| Compound | Symmetry | Case | Method | Remark | Result |
|---|---|---|---|---|---|
| amorphous oxide of In and Ga in the atomic ratio 2:1 | - | In atom (bonded to 6 O; 3.08 Å from the defect) at an O vacancy holding two H (charge +2; as one H on metal and a hydroxyl; the missing O was bonded to 3 In and 1 Ga; nearest metals In at 2.1 Å, Ga at 2.1 Å, In at 2.4 Å, In at 2.6 Å and In at 3.3 Å) | DFT-r2SCAN | such values missed their lab check, which had only other elements; a learned potential made the glass | quadrupole coupling C_Q of ¹¹⁵In 132 MHz; field-gradient asymmetry η 0.09 |
| ZrClF3···AlCl2F product complex formed by gas-phase ligand exchange between ZrF4 and AlCl3 | - | in the singlet electronic state | ωB97X-D3(BJ) | - | entropy at 298 K and 1 bar relative to the separated reactants -148.0 J/(mol K); F-Al distance (additional bond between the two reactants) 1.78 Å; F-Al Mayer bond order (additional bond between the two reactants) 0.67; total Hirshfeld charge on the first reactant's atoms 0.03 e |
| SiMe3Cl adsorbed on bare α-quartz SiO2(0001), closed by siloxane bridges | - | adsorbed without dissociation, 0.70/nm² | RPA@PBEsol//r²SCAN+rVV10 | not checked against measurements | adsorption energy (negative if bound) -0.24 eV |
| TiN (titanium(III) nitride) | Fm-3m | freestanding [100]-oriented nanowire, 0.83 nm in diameter,, periodic Ti12N12 cell of 24 atoms, current parallel to the wire, at 300 K | PBEsol on rescaled r²SCAN geometries | not checked against measurements | ballistic conductance (Fermi level shifted by -0.2 eV) 6.48 G₀; ballistic conductance (Fermi level shifted by -0.1 eV) 7.49 G₀; ballistic conductance (Fermi level shifted by +0.1 eV) 7.99 G₀; ballistic conductance (Fermi level shifted by +0.2 eV) 7.97 G₀ |
| amorphous InGaZnO4 generated with a cooling rate of 270 K/ps | - | Zn atom (bonded to 4 O at 1.88 to 2.13 Å), non-defective cell, melt-quench realization 4 | LAK on r²SCAN geometries | such values missed their lab check; a learned potential made the glass | quadrupole coupling C_Q of ⁶⁷Zn -24.6 MHz |
| Al(CH3)2Cl adsorbed on Al-terminated γ-TiAl(110) precovered with 8.8 Cl per nm² | - | lateral cell area: 1.37 nm² | rev-vdW-DF2 | this method missed its lab check on clean surfaces; the surface itself rearranges; the layer rearranges into a lower form than its reference; an adsorbed state may be short-lived; the search may have missed a lower arrangement of the layer; may include a further rebuilding of the surface; the layer is metastable | adsorption energy (negative if bound) -0.37 eV |
| isolated Ta⁰–Tl⁰ atom pair | - | lowest unrestricted SCF solution located | scalar-relativistic MP2 | unlike r2SCAN's | net number of unpaired spins (1.8 Å apart) 0.00; net number of unpaired spins (2 Å apart) 0.00; net number of unpaired spins (2.2 Å apart) 0.00; net number of unpaired spins (2.4 Å apart) 0.00 |
| Si (elemental silicon) | - | Tc(i) defect, charge 0, spin 1/2, about D2d symmetry, nucleus: Si with 4 Si at 2.36 Å, 6.08 Å from the atom with the most spin, mean of 8 alike | r²SCAN on HSE06 geometries | sensitive to the k-mesh | net spin on the atom (in its Voronoi cell) 0.005 electrons |
| intermetallic Au3In2 | P-3m1 | r²SCAN geometry | r²SCAN+SOC + Boltzmann transport with a constant mean free path | the same calculation in r2SCAN missed its lab check; the lattice has imaginary phonons at 295 K in one or more functionals | apparent carrier density from the size of the mean Hall coefficient at 295 K 7.08 ×10²² cm⁻³; Hall mobility at 295 K per nm of mean free path 0.661 cm²/(V s) |
| (100) 180° DW in polar Pca21-phase HfO2 | - | with the tetragonal pattern kept and the polar layers in register | r²SCAN+rVV10 | not checked against measurements | wall energy 275.9 mJ/m²; barrier for the whole wall to move one step (with oxygen staying in its cation tetrahedron) 112.8 mJ/m²; field that removes the barrier for the whole wall to move at 0 K (with oxygen staying in its cation tetrahedron) 14 MV/cm; change in polarization across the wall (with oxygen staying in its cation tetrahedron) 108.0 μC/cm²; expansion across the wall 2 pm |
| the gas-phase reaction cyclo[C(C(CH2)(CH3))CHCHC(CH3)CHCH] → cyclo[C(C(CH2)(CH3))CHCHC(CH2)CHCH] + H | - | - | RPBE//PBE0-D3(BJ) | not checked against measurements | reaction enthalpy at 298 K 340.4 kJ/mol |
| a shorted capacitor of tetragonal (P4mm) BaTiO3 (001) between Au(001) electrodes | - | 17 cation planes thick, ending in BaO, fcc Au strained to fit the film, abrupt single-domain model | r²SCAN+rVV10 | not checked against measurements | lower principal strain of the electrode to fit the film (positive if tensile) -3.6 %; higher principal strain of the electrode to fit the film (positive if tensile) -3.6 % |
| [Co(C2H3O2)(OH)(H2O)4] in aqueous solution | - | octahedral, quartet, ligand bound by 1 carboxyl O; ligand, in any protonation state: acetate | B3LYP-D4/C-PCM with no outer waters | - | bond length from Co to the ligand's carboxyl O 2.094 Å; bond length from Co to hydroxide 1.951 Å; shortest bond length from Co to water 2.185 Å; longest bond length from Co to water 2.230 Å |
| clean (0001) facet of Ru | - | tricarbonyl(trimethylenemethane)ruthenium adsorbed on a full inhibitor layer of 1,3-dimethylimidazol-2-ylidene (bound by IMe → C5H7N2* + ½ H2; 3.8 per nm²), slab cell with a surface area of 1.57 nm² | transition-state theory on optB88-vdW//r²SCAN+rVV10 | not checked against measurements; with estimated vibrations | log10 of the rate constant of molecular desorption in s⁻¹ (150 °C) 11.2; log10 of the rate constant of molecular desorption in s⁻¹ (250 °C) 12.5 |
| tetragonal P42/nmc Hf0.5Zr0.5O2 with N occupying 3.12% of anion sites and compensating V_O on 1.56% of O sites | - | lattice-matched to the polar phase's (001) plane under 0% biaxial strain, own minimum-energy orientation, cation disorder from a single Hf16Zr16O61N2 SQS | r²SCAN+rVV10 | this method missed its lab check; the tetragonal cell is distorted, and is tetragonal only on average; linear only in small fields | mean static permittivity (at fixed strain) 47.7; static permittivity normal to the film (at fixed strain, with its fourfold axis in the film's plane) 76.8; lowest principal static permittivity (at fixed strain) 19.4; middle principal static permittivity (at fixed strain) 46.4; highest principal static permittivity (at fixed strain) 77.2 |
| aqueous [Co(C6H4N3)(H2O)5]⁺ | - | octahedral, quartet, ligand bound by 1 ring N; ligand, in any protonation state: benzotriazole | ωB97M-V/SMD//B3LYP-D4 with no outer waters | - | HOMO energy -8.553 eV; LUMO energy (may be a diffuse state) 0.504 eV; continuum solvation energy -322.7 kJ/mol; dipole moment (about the center of mass) 13.98 D |